Simulation summary

r2SCAN meta-GGA run on Li2Hf3N4 [P63mc] finished: volume = 10.7 Å³/atom
r2SCAN meta-GGA run on Bi2TeO6 [P212121] finished: ρ_calc = 7.83 g cm⁻³, signed distance to the hull of all other phases (positive above) = -21 meV atom⁻¹, cohesive energy = 3.91 eV per atom
r2SCAN meta-GGA run on Hf3CO4 [Pnma] finished: bulk modulus K = 226 GPa
r2SCAN meta-GGA run on PtMo2N3 (20-21) [P-6m2] finished: surface energy γ = 2.37 J/m2
r2SCAN meta-GGA run on Ho7Pt3 (10-10) [P63mc] finished: work function = 2.99 eV
r2SCAN meta-GGA run on TiMoB3 [Cmcm], (131) surface finished: surface energy γ = 2.80 J/m2
r2SCAN meta-GGA run on Rh4PdCu4Zn7Ge2 [P4/mmm] finished: shear modulus = 54 GPa, E = 146 GPa
r2SCAN meta-GGA run on Zr24Sn7PoO64 [P-43m] finished: E_form = -3.20 eV per atom